First-principles data

crystal  symmetry  functional  remark  excess enthalpy over a mechanical mixture of C2/m MgZr$_2$N and C2/m MgHf$_2$N [meV/atom]
Mg$_3$Hf$_5$ZrN$_3$  #8  r2SCAN meta-GGA  doubtful  -0.985
Mg$_3$Hf$_4$Zr$_2$N$_3$  #2  HSE06 hybrid DFT  doubtful  -2.378